First-principles data

Formula; Case; Functional; Remark; Result
amorphous SiO2 with 4.1 F per nm²; Al atom (bonded to 2 C and Cl, and to F of the surface) of intact adsorbed AlMe2Cl, coverage 0.69 per nm²; r2SCAN+rVV10; "one small patch, and a learned potential made the glass; the surface is metastable, as it has a lower form; at best metastable, as a reacted form is lower"; "distance from Al to its nearest bonded C neighbour 1.94 Å; maximum bond distance r_max(Al–C) 1.95 Å; Al–Cl bond length 2.15 Å; adsorbate–surface Al–F bond length 2.13 Å; z − z(top heavy atom of the adsorbate-free surface) 0.0 Å"
clean anatase TiO2(101); Al atom (bonded to 2 C and Cl, and to O of the surface) of intact adsorbed AlMe2Cl, at a coverage of 0.86/nm²; r2SCAN+rVV10; -; "distance from Al to its nearest bonded C neighbour 1.95 Å; maximum bond distance r_max(Al–C) 1.97 Å; Al–Cl bond length 2.28 Å; adsorbate–surface Al–O bond length 1.84 Å; z − z(top heavy atom of the adsorbate-free surface) 1.7 Å"
bare GaAs(110) surface; Al atom (bonded to 3 C, and to As of the surface) of intact adsorbed AlMe3, at a coverage of 0.74/nm²; r2SCAN+rVV10; -; "distance from Al to its nearest bonded C neighbour 1.95 Å; maximum bond distance r_max(Al–C) 2.29 Å; adsorbate–surface Al–As bond length 2.53 Å; z − z(top heavy atom of the adsorbate-free surface) 1.9 Å"
Si(100)-(2×1), with one F on each dimer atom; Al atom (bonded to 2 C and Cl, and to F of the surface) of intact adsorbed AlMe2Cl, coverage 0.85 per nm²; r2SCAN+rVV10; at best metastable, as a reacted form is lower; "distance from Al to its nearest bonded C neighbour 1.93 Å; maximum bond distance r_max(Al–C) 1.94 Å; Al–Cl bond length 2.20 Å; adsorbate–surface Al–F bond length 1.96 Å; z − z(top heavy atom of the adsorbate-free surface) 1.2 Å"